First-principles data

Si(110) surface with its remaining dangling bonds terminated by H, reaction Si2H6(g) → SiH3* + SiH3* (dissociative adsorption) at two bonded surface atoms (bare Ge and bare Ge), surface cell area 1.25 nm²
functional: transition-state theory on rev-vdW-DF2//r²SCAN+rVV10
remark: r2SCAN+rVV10 missed its lab check on barriers
log10 k (s⁻¹) for barrier crossing from the adsorbed state, 800 °C: 7.8
log10 k (s⁻¹) for barrier crossing from the adsorbed state, 1000 °C: 8.4